Simulation summary

| compound | system | method | remark | formation energy (against H2O(g), CH4(g) and H2(g)) [eV] |
|---|---|---|---|---|
| COOH on Ir(211) in the presence of preadsorbed Cp (1.6 × 10¹⁴ cm⁻²) | 1.82 nm² of surface per periodic cell | rev-vdW-DF2 | this method missed its lab check on clean surfaces | 0.55 |